PtSbS (P213), compare: mixture | PBEsol against the same mixture relaxed again | energy above the competing phase assemblage at the GGA-PBEsol level: -6 meV atom⁻¹
Zr₂CuSb₃ (zirconium copper antimonide) (P-4m2, tetragonal), compare: mixture | PBEsol against the same mixture relaxed again | energy above the competing phase assemblage at the GGA-PBEsol level: 65 meV atom⁻¹
TmPtGe2 (Immm), compare: mixture | PBEsol against the same mixture relaxed again | energy above the competing phase assemblage at the GGA-PBEsol level: 1 meV atom⁻¹
Ca3Ti2O7 (Cmc21), compare: mixture | PBEsol against the same mixture relaxed again | energy above the competing phase assemblage at the GGA-PBEsol level: 8 meV atom⁻¹
CaHgO₂ (calcium mercury oxide) (R-3m, rhombohedral), compare: mixture | PBEsol against the same mixture relaxed again | energy above the competing phase assemblage at the GGA-PBEsol level: -111 meV atom⁻¹
CaPd4Te2 (P42/mnm), compare: mixture | PBEsol against the same mixture relaxed again | energy above the competing phase assemblage at the GGA-PBEsol level: -1 meV atom⁻¹
scandium digermanide (ScGe₂) (Cmcm, orthorhombic), compare: mixture | PBEsol against the same mixture relaxed again | energy above the competing phase assemblage at the GGA-PBEsol level: -51 meV atom⁻¹
BaZnOTe (P63mc), compare: mixture | PBEsol against the same mixture relaxed again | energy above the competing phase assemblage at the GGA-PBEsol level: -29 meV atom⁻¹
Fe₂Co₃Ge (iron cobalt germanide) (P-3m1, trigonal), compare: mixture | PBEsol against the same mixture relaxed again | energy above the competing phase assemblage at the GGA-PBEsol level: -3 meV atom⁻¹
Tm-Zn-Sn compound TmZnSn₂ (P4/nmm, tetragonal), compare: mixture | PBEsol against the same mixture relaxed again | energy above the competing phase assemblage at the GGA-PBEsol level: -29 meV atom⁻¹
Nb₃SiC (Cmcm, orthorhombic), compare: mixture | PBEsol against the same mixture relaxed again | energy above the competing phase assemblage at the GGA-PBEsol level: -11 meV atom⁻¹
Ca3Pt7Si4 (C2/m), compare: mixture | PBEsol against the same mixture relaxed again | energy above the competing phase assemblage at the GGA-PBEsol level: 18 meV atom⁻¹